Simulation summary

At the HSE06 level, Co3KCs2Se6 [C2/m] (+1.2% biaxial strain in the (100) plane) shows a wavenumber of the lowest-lying optical phonon at the Brillouin zone centre (negative if imaginary) of 46.29 cm⁻¹.

At the MEAM (force field) level, MoPt2-type Pt2V (-1% biaxial strain in the (001) plane) shows a wavenumber of the lowest-lying optical phonon at the Brillouin zone centre (negative if imaginary) of 110.9 cm⁻¹.

According to PBEsol, NbHf2C3 [P-3m1] (-0.8% uniaxial strain along [0001]) has a wavenumber of the lowest-lying optical phonon at the Brillouin zone centre (negative if imaginary) of 124.0 cm⁻¹.

At the SevenNet-0 (machine-learned potential) level, AuCuBa2O4 [P4/mmm] (-3% biaxial strain in the (100) plane) shows a wavenumber of the lowest-lying optical phonon at the Brillouin zone centre (negative if imaginary) of 55.74 cm⁻¹.